Simulation summary

hexagonal La$_2$O$_3$ (P-3m1, No. 164), Y$_\text{La}$-H$_\text{i}$ associate, charge 0, spin 1/2, about Cs symmetry, nucleus: La with 7 O at 2.35 to 2.74 Å, 4.81 Å from the atom with the most spin, mean of 2 alike
functional: PBEsol on HSE06 geometries
remark: this charge is never the stable one; the isotropic part lacks core polarization
¹³⁹La Fermi contact hyperfine coupling: 26.1 MHz
¹³⁹La dipolar hyperfine term A$_{dip}$ (A∥ = A$_{iso}$ + 2A_dip): 4.90 MHz

HfZrO4 (Pc), Ga on Hf's site next to La on Zr's site, polar orthorhombic phase, Hf and Zr in alternate (001) planes, charge -1, spin 1/2, about C1 symmetry, nucleus: La with 8 O at 2.32 to 2.78 Å, part of the defect, 4.43 Å from the atom with the most spin
functional: r2SCAN on HSE06 geometries
remark: this charge is never the stable one; the isotropic part lacks core polarization
¹³⁹La Fermi contact hyperfine coupling: 66.6 MHz
¹³⁹La dipolar hyperfine term A$_{dip}$ (A∥ = A$_{iso}$ + 2A_dip): 24.6 MHz